The etch step (*O)2(*SiH)SiF + HF(g) + H2O(g) → (*O)2SiF2 + *SiH2 + H2O(g) (HF breaking the Si-Si dimer bond, with H2O as the proton's relay; O inserted in two of its back bonds) on Si(100)(2×1)-H, one H atop each dimer atom (simulation cell with a 1.18 nm² cross-section parallel to the surface) was studied in transition-state theory on rev-vdW-DF2//r2SCAN+rVV10 (remark: r2SCAN+rVV10 missed its lab check on barriers), where its log10 of the unimolecular rate constant in s⁻¹ at 25 °C, adsorbed state to transition state equals -8.3, its log10 of the unimolecular rate constant in s⁻¹ at 250 °C, adsorbed state to transition state equals -0.3 and its log10 of the unimolecular rate constant in s⁻¹ at 600 °C, adsorbed state to transition state equals 3.9.